{"formula": "orthorhombic Cd1 La2 Mg4 Pt1", "sg": "Amm2", "xc": "HSE06", "frequency of the lowest Γ-point optical mode (negative values denote imaginary frequencies) [cm-1]": 59.39}
{"formula": "monoclinic Ga2 Hf7 O6", "sg": "C2/m", "xc": "PET-OMat-S (machine-learned potential)", "frequency of the lowest Γ-point optical mode (negative values denote imaginary frequencies) [cm-1]": 72.50}
{"formula": "orthorhombic Al4 N3 P1", "sg": "Amm2", "xc": "PBEsol", "frequency of the lowest Γ-point optical mode (negative values denote imaginary frequencies) [cm-1]": 145.2}
{"formula": "trigonal Au2 Cu2 Sn1", "sg": "P3m1", "xc": "PET-MAD-S 1.6 (machine-learned potential)", "frequency of the lowest Γ-point optical mode (negative values denote imaginary frequencies) [cm-1]": 52.93}
{"formula": "HfAlS2", "sg": "R-3m", "xc": "PBEsol", "frequency of the lowest Γ-point optical mode (negative values denote imaginary frequencies) [cm-1]": 34.81}
{"formula": "rhombohedral Ni4 Pt3", "sg": "R3", "xc": "PET-OMat-S (machine-learned potential)", "frequency of the lowest Γ-point optical mode (negative values denote imaginary frequencies) [cm-1]": 99.99}
{"formula": "trigonal Ag1 Cu2 In2 Ni1", "sg": "P3m1", "xc": "PBEsol", "frequency of the lowest Γ-point optical mode (negative values denote imaginary frequencies) [cm-1]": 54.59}
{"formula": "triclinic C4H24Cl2N8NiO8Te4", "sg": "P-1", "xc": "rVV10", "frequency of the lowest Γ-point optical mode (negative values denote imaginary frequencies) [cm-1]": -214.6}
{"formula": "Th2FeSnN2As2", "sg": "P-4m2", "xc": "MACE-MPA-0 (machine-learned potential)", "frequency of the lowest Γ-point optical mode (negative values denote imaginary frequencies) [cm-1]": -32.09}
{"formula": "trigonal Ga1 H1 Si1 Sr1", "sg": "P3m1", "case": "biaxially strained by +2.4% in the (10-10) plane", "xc": "PET-MAD-S 1.6+D3(BJ) (machine-learned potential)", "frequency of the lowest Γ-point optical mode (negative values denote imaginary frequencies) [cm-1]": 121.3}
{"formula": "rhombohedral Bi2 Fe1 O6 Ru1", "sg": "R-3m", "xc": "MACE-MPA-0 (machine-learned potential)", "frequency of the lowest Γ-point optical mode (negative values denote imaginary frequencies) [cm-1]": -210.5}
{"formula": "monoclinic C7H9N", "sg": "C2/c", "case": "at p = 3 GPa", "xc": "rVV10", "frequency of the lowest Γ-point optical mode (negative values denote imaginary frequencies) [cm-1]": 57.06}
{"formula": "tetragonal Ni2 Sc3 Zn1", "sg": "P4/mmm", "xc": "PBEsol", "frequency of the lowest Γ-point optical mode (negative values denote imaginary frequencies) [cm-1]": 93.67}
{"formula": "cubic Mg1 Nb1 Ni2", "sg": "Fm-3m", "xc": "PBEsol", "frequency of the lowest Γ-point optical mode (negative values denote imaginary frequencies) [cm-1]": 102.0}
{"formula": "orthorhombic C3 Ta1 Ti3", "sg": "Cmcm", "xc": "MACE-MPA-0 (machine-learned potential)", "frequency of the lowest Γ-point optical mode (negative values denote imaginary frequencies) [cm-1]": 113.9}
{"formula": "rhombohedral Bi2 Te1 Zn1", "sg": "R3m", "xc": "PBEsol+D3", "frequency of the lowest Γ-point optical mode (negative values denote imaginary frequencies) [cm-1]": 27.11}
{"formula": "monoclinic Co5 Ru2", "sg": "C2/m", "xc": "SevenNet-0 (machine-learned potential)", "frequency of the lowest Γ-point optical mode (negative values denote imaginary frequencies) [cm-1]": 88.47}
{"formula": "orthorhombic Se3 Ti1", "sg": "Cmcm", "xc": "rev-vdW-DF2", "frequency of the lowest Γ-point optical mode (negative values denote imaginary frequencies) [cm-1]": 35.87}
{"formula": "rhombohedral Al1 In1 O3", "sg": "R3c", "case": "biaxially strained by -3% in the (10-10) plane", "xc": "r2SCAN", "frequency of the lowest Γ-point optical mode (negative values denote imaginary frequencies) [cm-1]": 145.3, "relative permittivity εr (electronic contribution, averaged over directions)": 3.857, "directionally averaged long-wavelength refractive index": 1.964}
{"formula": "Pt5Ni3", "sg": "Cmmm", "xc": "MACE-MPA-0 (machine-learned potential)", "frequency of the lowest Γ-point optical mode (negative values denote imaginary frequencies) [cm-1]": 63.17}
{"formula": "tetragonal Ba8 La1 Se10 Y1", "sg": "P4", "xc": "MACE-MPA-0 (machine-learned potential)", "frequency of the lowest Γ-point optical mode (negative values denote imaginary frequencies) [cm-1]": 47.39}
{"formula": "tetragonal Ba4 Se10 Ti3", "sg": "I4/mmm", "xc": "SevenNet-l3i5 (machine-learned potential)", "frequency of the lowest Γ-point optical mode (negative values denote imaginary frequencies) [cm-1]": -50.31}
{"formula": "HfTi2Fe3Rh3Ga3", "sg": "Imm2", "xc": "PET-OMat-S (machine-learned potential)", "frequency of the lowest Γ-point optical mode (negative values denote imaginary frequencies) [cm-1]": 113.8}
{"formula": "TiNbPtSi3", "sg": "Amm2", "xc": "PET-OMat-S (machine-learned potential)", "frequency of the lowest Γ-point optical mode (negative values denote imaginary frequencies) [cm-1]": 80.98}
{"formula": "tetragonal Co1 Hf1 In5", "sg": "P4/mmm", "xc": "HSE06", "frequency of the lowest Γ-point optical mode (negative values denote imaginary frequencies) [cm-1]": 74.25}
{"formula": "monoclinic As1 O1 S2 Sc3", "sg": "C2/m", "xc": "MACE-MPA-0 (machine-learned potential)", "frequency of the lowest Γ-point optical mode (negative values denote imaginary frequencies) [cm-1]": 66.08}
{"formula": "rhombohedral Cd1 Pb3 Te4", "sg": "R-3m", "xc": "PBEsol", "frequency of the lowest Γ-point optical mode (negative values denote imaginary frequencies) [cm-1]": 40.09}
{"formula": "trigonal Pb2 Sr1 Te3", "sg": "P-3m1", "xc": "PBEsol", "frequency of the lowest Γ-point optical mode (negative values denote imaginary frequencies) [cm-1]": 45.53, "strong optical absorption onset E_onset at 10 μm⁻¹ [eV]": 1.804, "spectral reflectance at 589 nm [%]": 51.14, "optical constant n at 589 nm": 5.692, "extinction coefficient κ (λ = 589 nm)": 1.347, "optical constant n at 193 nm": 1.154}
{"formula": "inverse Heusler Mn2FeGa", "sg": "F-43m", "xc": "PET-OMat-S (machine-learned potential)", "frequency of the lowest Γ-point optical mode (negative values denote imaginary frequencies) [cm-1]": 198.8}
{"formula": "Zr4N2O5", "sg": "I4cm", "case": "+2% biaxial strain in the (110) plane", "xc": "r2SCAN", "frequency of the lowest Γ-point optical mode (negative values denote imaginary frequencies) [cm-1]": 100.3, "relative permittivity εr (electronic contribution, averaged over directions)": 5.992, "directionally averaged long-wavelength refractive index": 2.448}
{"formula": "tetragonal Pd5 Ru4", "sg": "I4/mmm", "xc": "SevenNet-l3i5 (machine-learned potential)", "frequency of the lowest Γ-point optical mode (negative values denote imaginary frequencies) [cm-1]": 80.51}
{"formula": "monoclinic Cu1 Pd1 Sc3", "sg": "P2/m", "xc": "PET-OMat-S (machine-learned potential)", "frequency of the lowest Γ-point optical mode (negative values denote imaginary frequencies) [cm-1]": 18.49}